DFT results

Within PBEsol+DMFT, NbAg$_2$ (space group No. 191) (shear strain of +3.38% between the [0001] and [1$\bar{1}$00] directions) is found to have a largest screened d-shell local moment in the paramagnetic phase of 0.136 Bohr magnetons, a largest instantaneous d-shell magnetic moment of 1.802 Bohr magnetons and a quasiparticle mass enhancement of 1.153.
Within PBEsol+DMFT, Ti3RhCo4Ir4 (space group P2/m) is found to have a largest screened d-shell local moment in the paramagnetic phase of 0.504 Bohr magnetons, a largest instantaneous d-shell magnetic moment of 1.576 Bohr magnetons and a quasiparticle mass enhancement of 1.518.
Rb$_2$CoF$_4$ (space group No. 139) (uniaxial ε_[110] = +2%, ε$_⊥$ = 0) was studied in PBEsol+DMFT, where its largest screened d-shell local moment in the paramagnetic phase equals 2.933 Bohr magnetons and its largest instantaneous d-shell magnetic moment equals 2.945 Bohr magnetons.
Hg$_3$Mn$_4$S$_3$Te$_4$ (space group No. 160) (at the lattice parameters of Hg$_3$Zn$_4$S$_3$Te$_4$) was studied in PBEsol+DMFT, where its largest screened d-shell local moment in the paramagnetic phase equals 4.503 Bohr magnetons and its largest instantaneous d-shell magnetic moment equals 4.547 Bohr magnetons.
Within PBEsol+DMFT, Ta$_4$V$_2$FeRu (space group No. 123) is found to have a largest screened d-shell local moment in the paramagnetic phase of 0.337 Bohr magnetons, a largest instantaneous d-shell magnetic moment of 1.834 Bohr magnetons and a quasiparticle mass enhancement of 1.282.
MnCdS$_2$ (space group No. 115) was studied in PBEsol+DMFT (remark: not the ground state), where its largest screened d-shell local moment in the paramagnetic phase equals 4.813 Bohr magnetons and its largest instantaneous d-shell magnetic moment equals 4.832 Bohr magnetons.
Within PBEsol+DMFT, Fe$_6$Co (space group No. 166) (pressure: 1.5 GPa) is found to have a largest screened d-shell local moment in the paramagnetic phase of 1.878 Bohr magnetons and a largest instantaneous d-shell magnetic moment of 2.387 Bohr magnetons.
NiPd3 (space group P4/nmm) was studied in PBEsol+DMFT, where its largest screened d-shell local moment in the paramagnetic phase equals 0.576 Bohr magnetons, its largest instantaneous d-shell magnetic moment equals 1.070 Bohr magnetons and its quasiparticle mass enhancement equals 1.733.